Computed values

monoclinic LaNdRhIrO6 [#4], (1 0 -2) slab by DFT-r2SCAN → surface energy 1.8 J/m²
Zr5Zn4 [I4/mmm], (219) surface by DFT-r2SCAN → surface energy 1.9 J/m²
tetragonal Cd4Mn5SbTe8 [#119], (1 0 0) slab by r2SCAN+rVV10 → surface energy 0.5 J/m²
rhombohedral Y4Ni3HfO14 [#166], (11-20) slab, NM calculation by r2SCAN+U → surface energy 2.0 J/m²
Sr2AlSbO6 [Fm-3m], (110) surface by DFT-r2SCAN → surface energy 1.6 J/m²
orthorhombic ZnBe3Te4 [#31], (1 0 0) slab by DFT-r2SCAN → surface energy 0.3 J/m²
orthorhombic KInSb4 [#62], (1 0 3) slab by DFT-r2SCAN → surface energy 0.4 J/m²
orthorhombic SiPF7 [#31], (1 0 3) slab by r2SCAN+rVV10 → surface energy 0.1 J/m²
tetragonal LiThSb2 [#129], (1 0 2) slab by r2SCAN+rVV10 → surface energy 0.9 J/m²
cubic Nb6PtAl [#200], (2 0 1) slab by DFT-r2SCAN → surface energy 2.3 J/m²
orthorhombic MgSiN2 [#33], (0 0 1) slab by DFT-r2SCAN → surface energy 2.1 J/m²
hexagonal Ta4WGa3C [#182], (10-11) slab by DFT-r2SCAN → surface energy 2.5 J/m²
β-BiFeO3, (1 0 0) slab by r2SCAN+U → surface energy 0.8 J/m²
orthorhombic VF2 [#60], (1 1 0) slab by DFT-r2SCAN → surface energy 0.8 J/m²
orthorhombic SrWO2N [#51], (1 0 1) slab by DFT-r2SCAN → surface energy 1.4 J/m²
tetragonal La3Ac4Te8 [#139], (1 1 0) slab by r2SCAN+rVV10 → surface energy 0.5 J/m²
trigonal Ca4Ta2O9 [#165], (0001) slab by DFT-r2SCAN → surface energy 0.9 J/m²
hexagonal Sc2WC2N [#194], (20-23) slab by DFT-r2SCAN → surface energy 2.2 J/m²
monoclinic Mg2Al3Si5 [#6], (1 1 -1) slab by DFT-r2SCAN → surface energy 0.7 J/m²
YBiZrO5 [R3m], (10-14) surface by r2SCAN+rVV10 (remark: may be polar) → surface energy 0.9 J/m²
hexagonal LuGa3 [#194], (10-10) slab by DFT-r2SCAN → surface energy 1.1 J/m²
tetragonal Tl2GaAlTe4 [#121], (3 1 0) slab by r2SCAN+rVV10 → surface energy 0.4 J/m²
Tb2OBr3 [C2/m], (100) surface by r2SCAN+rVV10 → surface energy 0.2 J/m²
rhombohedral Al2WN4 [#148], (11-20) slab by DFT-r2SCAN → surface energy 1.9 J/m²
y-Y2Si2O7, (0 1 2) slab by DFT-r2SCAN → surface energy 1.2 J/m²
KGaAl2SnP4 [R3m], (0001) surface by r2SCAN+rVV10 (remark: may be polar) → surface energy 0.7 J/m²
TiBr2 [P63/mmc], (0001) surface by r2SCAN+rVV10 → surface energy 0.1 J/m²
BaLaCu2O6 [Fm-3m], (110) surface by DFT-r2SCAN → surface energy 1.1 J/m²
triclinic Zn12GaAl3Sb8Te10 [#1], (1 0 0) slab by DFT-r2SCAN (remark: may be polar) → surface energy 0.5 J/m²
4H-AlN [P63mc], (21-30) surface by r2SCAN+rVV10 → surface energy 2.8 J/m²
Ga3AsS3 [P63mc], (10-10) surface by r2SCAN+rVV10 → surface energy 0.7 J/m²
trigonal SrAl2Ge2 [#164], (01-12) slab by r2SCAN+rVV10 → surface energy 0.9 J/m²